GW (G₀W₀@r2SCAN) predicts that potassium fluoroselenite (P2_1/m) (uniaxial strain ε = -0.8% along [100]) has a theoretical bandgap energy of 7.09 eV.

HSE06+D3(BJ) gives GaPSiSe (P3m1) a theoretical minimum direct band gap of 2.348 eV.